compound & system & method & remark & result \\
\hline
BPSG (Si$_{28}$B$_{6}$P$_{4}$O$_{75}$ model, Si:B:P = 14:3:2) & reaction B-O + HF → B-F + H-O of one molecule with one B-O bond, at one 1.35 Å bond picked as typical, with the attacked B bonded to 3 O, and the leaving O to 1 B and 1 Si at an angle of 142° to the bond & transition-state theory on r²SCAN+rVV10 & not checked against measurements; the glass is a bond-switching model; the highest of 2 saddles; no tunnelling or back reaction & lg A at 25 °C (prefactor A in s⁻¹, incl. ZPVE contribution) 13.3; intrinsic rate constant at 400 °C with the molecule in place at the bond (log10 of the value in s⁻¹) 3.4; lg r at 400 °C (reaction frequency r per bond in s⁻¹, gas uptake equilibrated at 1 bar) 0.0; lg A at 400 °C (prefactor A in s⁻¹, incl. ZPVE contribution) 12.4; intrinsic rate constant at 900 °C with the molecule in place at the bond (log10 of the value in s⁻¹) 6.9; lg r at 900 °C (reaction frequency r per bond in s⁻¹, gas uptake equilibrated at 1 bar) 2.4 \\
amorphous HfO2 & reaction Hf-O + H2 → Hf-H + H-O of one molecule with one Hf-O bond, at one 2.35 Å bond picked for a low transition state, with the attacked Hf bonded to 6 O, and the leaving O to 3 Hf at angles of 101° and 139° to the bond & transition-state theory on r²SCAN+rVV10 & not checked against measurements; a learned potential made the glass; no tunnelling or back reaction & lg A at 25 °C (prefactor A in s⁻¹, incl. ZPVE contribution) 13.9; lg A at 400 °C (prefactor A in s⁻¹, incl. ZPVE contribution) 13.1; lg A at 900 °C (prefactor A in s⁻¹, incl. ZPVE contribution) 12.8 \\
P-doped silica glass (PSG, atomic P/Si = 1/8, Si$_{32}$P$_{4}$O$_{74}$ supercell) & reaction Si-O + HBr → Si-Br + H-O of one molecule with one Si-O bond, at one 1.62 Å bond picked as typical, with the attacked Si bonded to 4 O, and the leaving O to 2 Si at an angle of 148° to the bond & transition-state theory on r²SCAN+rVV10 & not checked against measurements; the glass is a bond-switching model; rough, as the saddle's unstable mode wasn't resolved; no tunnelling or back reaction & lg A at 900 °C (prefactor A in s⁻¹, incl. ZPVE contribution) 11.9 \\
Si-rich a-SiN:H with 13 at.% H (Si$_{52}$N$_{56}$H$_{16}$ model) & reaction Si-N + HF → Si-F + H-N of one molecule with one Si-N bond, at one 1.79 Å bond picked for a low product, with the attacked Si bonded to 3 N and 1 Si, and the leaving N to 3 Si at angles of 111° and 128° to the bond & transition-state theory on r²SCAN+rVV10 & not checked against measurements; the glass is a bond-switching model; the highest of 2 saddles; no tunnelling or back reaction & lg A at 900 °C (prefactor A in s⁻¹, incl. ZPVE contribution) 12.6 \\
SiO$_{2}$ glass with six Si atoms per OH group (represented by Si$_{36}$O$_{75}$H$_{6}$) & reaction Si-OH + H2 → Si-H + H2O of one molecule with one Si-OH bond, at one 1.62 Å bond picked for a low transition state, with the attacked Si bonded to 4 O, and the leaving O to 1 H and 1 Si at an angle of 118° to the bond & transition-state theory on r²SCAN+rVV10 & not checked against measurements; the glass is a bond-switching model; no tunnelling or back reaction & lg A at 900 °C (prefactor A in s⁻¹, incl. ZPVE contribution) 11.2 \\
fluorosilicate glass (SiOF) with 7 atomic percent fluorine (model composition Si$_{36}$F$_{8}$O$_{68}$) & reaction Si-O + HF → Si-F + H-O of one molecule with one Si-O bond, at one 1.63 Å bond picked for a low product, with the attacked Si bonded to 4 O, and the leaving O to 2 Si at an angle of 123° to the bond & transition-state theory on r²SCAN+rVV10 & not checked against measurements; the glass is a bond-switching model; no tunnelling or back reaction & lg A at 900 °C (prefactor A in s⁻¹, incl. ZPVE contribution) 12.5 \\
SiBCN glass (H atomic fraction 8%, model stoichiometry Si$_{28}$B$_{24}$N$_{54}$C$_{8}$H$_{10}$) & reaction B-C + H2O → B-OH + H-C of one molecule with one B-C bond, at one 1.6 Å bond picked as typical, with the attacked B bonded to 2 N and 1 C, and the leaving C to 4 B at angles of 108°, 118° and 119° to the bond & transition-state theory on r²SCAN+rVV10 & not checked against measurements; the glass is a bond-switching model; no tunnelling or back reaction & lg A at 25 °C (prefactor A in s⁻¹, incl. ZPVE contribution) 14.5; lg A at 400 °C (prefactor A in s⁻¹, incl. ZPVE contribution) 13.3; lg A at 900 °C (prefactor A in s⁻¹, incl. ZPVE contribution) 13.0 \\
Si$_{2}$N$_{2}$O in the amorphous state & reaction Si-N + H2O → Si-OH + H-N of one molecule with one Si-N bond, at one 1.75 Å bond picked as typical, with the attacked Si bonded to 4 N, and the leaving N to 3 Si at angles of 109° and 121° to the bond & transition-state theory on r²SCAN+rVV10 & not checked against measurements; a learned potential made the glass; the attacked bond doesn't fully break; no tunnelling or back reaction & lg A at 900 °C (prefactor A in s⁻¹, incl. ZPVE contribution) 12.5 \\
amorphous organosilicate dielectric (SiCOH) averaging 0.67 methyl groups per silicon atom (simulated as Si$_{27}$C$_{18}$O$_{45}$H$_{54}$) & reaction Si-CH3 + H2O → Si-OH + CH4 of one molecule with one Si-CH3 bond, at one 1.84 Å bond picked as typical, with the attacked Si bonded to 3 O and 1 C, and the leaving C to 3 H and 1 Si at angles of 109°, 110° and 113° to the bond & transition-state theory on r²SCAN+rVV10 & not checked against measurements; the glass is a bond-switching model; no tunnelling or back reaction & lg A at 900 °C (prefactor A in s⁻¹, incl. ZPVE contribution) 11.7 \\
amorphous La2Si2O7 & reaction Si-O + H2O → Si-OH + H-O of one molecule with one Si-O bond, at one 1.59 Å bond picked for a low transition state, with the attacked Si bonded to 4 O, and the leaving O to 1 Si and 2 La at angles of 105° and 141° to the bond & transition-state theory on r²SCAN+rVV10 & not checked against measurements; a learned potential made the glass; other bonds change too; includes the molecule's move from another atom, where it may react more easily; rough, as the saddle's unstable mode wasn't resolved; the attacked bond doesn't fully break; a higher saddle may lie on the way; no tunnelling or back reaction & lg A at 25 °C (prefactor A in s⁻¹, incl. ZPVE contribution) 12.1; lg A at 400 °C (prefactor A in s⁻¹, incl. ZPVE contribution) 12.7; lg A at 900 °C (prefactor A in s⁻¹, incl. ZPVE contribution) 12.9 \\
a-SiCN:H (39 at.% H, Si$_{36}$N$_{22}$C$_{28}$H$_{54}$) & reaction Si-CH3 + H2S → Si-SH + CH4 of one molecule with one Si-CH3 bond, at one 1.86 Å bond picked as typical, with the attacked Si bonded to 2 N and 2 C, and the leaving C to 3 H and 1 Si at angles of 110°, 111° and 112° to the bond & transition-state theory on r²SCAN+rVV10 & not checked against measurements; the glass is a bond-switching model; no tunnelling or back reaction & lg A at 25 °C (prefactor A in s⁻¹, incl. ZPVE contribution) 12.6; intrinsic rate constant at 400 °C with the molecule in place at the bond (log10 of the value in s⁻¹) -4.6; lg r at 400 °C (reaction frequency r per bond in s⁻¹, gas uptake equilibrated at 1 bar) -11.0; lg A at 400 °C (prefactor A in s⁻¹, incl. ZPVE contribution) 12.4; intrinsic rate constant at 900 °C with the molecule in place at the bond (log10 of the value in s⁻¹) 2.6; lg r at 900 °C (reaction frequency r per bond in s⁻¹, gas uptake equilibrated at 1 bar) -4.1 \\
Si$_{3}$N$_{4}$ in the amorphous state & reaction Si-N + NH3 → Si-NH2 + H-N of one molecule with one Si-N bond, at one 1.74 Å bond picked as typical, with the attacked Si bonded to 4 N, and the leaving N to 3 Si at angles of 118° and 124° to the bond & transition-state theory on r²SCAN+rVV10 & not checked against measurements; a learned potential made the glass; other bonds change too; the highest of 2 saddles; includes the molecule's move from another atom, where it may react more easily; the attacked bond doesn't fully break; a higher saddle may lie on the way; no tunnelling or back reaction & lg A at 25 °C (prefactor A in s⁻¹, incl. ZPVE contribution) 14.3; intrinsic rate constant at 400 °C with the molecule in place at the bond (log10 of the value in s⁻¹) 2.9; lg A at 400 °C (prefactor A in s⁻¹, incl. ZPVE contribution) 13.6; intrinsic rate constant at 900 °C with the molecule in place at the bond (log10 of the value in s⁻¹) 7.3; lg A at 900 °C (prefactor A in s⁻¹, incl. ZPVE contribution) 13.5 \\
Si$_{4}$O$_{5}$N$_{2}$ in the amorphous state & reaction Si-O + HF → Si-F + H-O of one molecule with one Si-O bond, at one 1.64 Å bond picked for a low transition state, with the attacked Si bonded to 3 O and 1 N, and the leaving O to 2 Si at an angle of 94° to the bond & transition-state theory on r²SCAN+rVV10 & not checked against measurements; a learned potential made the glass; no tunnelling or back reaction & lg A at 900 °C (prefactor A in s⁻¹, incl. ZPVE contribution) 12.4 \\
BSG (Si$_{30}$B$_{8}$O$_{72}$, B:Si = 4:15) & reaction B-O + HF → B-F + H-O of one molecule with one B-O bond, at one 1.37 Å bond picked for a low transition state, with the attacked B bonded to 3 O, and the leaving O to 1 B and 1 Si at an angle of 125° to the bond & transition-state theory on r²SCAN+rVV10 & not checked against measurements; the glass is a bond-switching model; the attacked bond doesn't fully break; no tunnelling or back reaction & lg A at 25 °C (prefactor A in s⁻¹, incl. ZPVE contribution) 13.4; intrinsic rate constant at 400 °C with the molecule in place at the bond (log10 of the value in s⁻¹) 6.0; lg r at 400 °C (reaction frequency r per bond in s⁻¹, gas uptake equilibrated at 1 bar) 2.8; lg A at 400 °C (prefactor A in s⁻¹, incl. ZPVE contribution) 12.4; intrinsic rate constant at 900 °C with the molecule in place at the bond (log10 of the value in s⁻¹) 8.5; lg r at 900 °C (reaction frequency r per bond in s⁻¹, gas uptake equilibrated at 1 bar) 4.0 \\
a-Si:H with C_H = 10 at.% (simulation cell: H$_{12}$Si$_{108}$) & reaction Si-Si + NH3 → Si-NH2 + H-Si of one molecule with one Si-Si bond, at one 2.36 Å bond picked as typical, with the attacked Si bonded to 4 Si, and the leaving Si to 4 Si at angles of 88°, 102° and 111° to the bond & transition-state theory on r²SCAN+rVV10 & not checked against measurements; a learned potential made the glass; other bonds change too; includes the molecule's move from another atom, where it may react more easily; a higher saddle may lie on the way; no tunnelling or back reaction & lg A at 25 °C (prefactor A in s⁻¹, incl. ZPVE contribution) 17.1; intrinsic rate constant at 400 °C with the molecule in place at the bond (log10 of the value in s⁻¹) -0.1; lg A at 400 °C (prefactor A in s⁻¹, incl. ZPVE contribution) 15.1; intrinsic rate constant at 900 °C with the molecule in place at the bond (log10 of the value in s⁻¹) 5.9; lg A at 900 °C (prefactor A in s⁻¹, incl. ZPVE contribution) 14.6 \\
Si$_{40}$C$_{44}$H$_{60}$ model of a-SiC:H at 42 at% H & reaction Si-CH3 + HCl → Si-Cl + CH4 of one molecule with one Si-CH3 bond, at one 1.89 Å bond picked for a low product, with the attacked Si bonded to 4 C, and the leaving C to 3 H and 1 Si at angles of 104°, 109° and 122° to the bond & transition-state theory on r²SCAN+rVV10 & not checked against measurements; the glass is a bond-switching model; the highest of 2 saddles; no tunnelling or back reaction & lg A at 25 °C (prefactor A in s⁻¹, incl. ZPVE contribution) 13.0; intrinsic rate constant at 400 °C with the molecule in place at the bond (log10 of the value in s⁻¹) 0.1; lg r at 400 °C (reaction frequency r per bond in s⁻¹, gas uptake equilibrated at 1 bar) -4.4; lg A at 400 °C (prefactor A in s⁻¹, incl. ZPVE contribution) 12.5; intrinsic rate constant at 900 °C with the molecule in place at the bond (log10 of the value in s⁻¹) 5.2; lg r at 900 °C (reaction frequency r per bond in s⁻¹, gas uptake equilibrated at 1 bar) -0.1 \\